Computed values

Co1 Fe5 Ga2 (No. 55) was studied in r2SCAN+DMFT at 600 K with a fixed double counting, paramagnetic, where its Eg (DMFT, paramagnetic) equals 0.0 eV, its largest equal-time local moment along one axis in DMFT equals 2.36 Bohr magnetons and its largest dynamically screened local magnetic moment along a single axis in the paramagnetic phase (DMFT) equals 1.85 Bohr magnetons.